{"compound": "YIn3C3", "space_group": "P63/mmc", "method": "HISS", "V/N [A^3/atom]": 15.9}
{"compound": "Fe₁₂NiPd₃", "space_group": "Pm-3m, #221", "method": "PBEsol", "V/N [A^3/atom]": 12.1}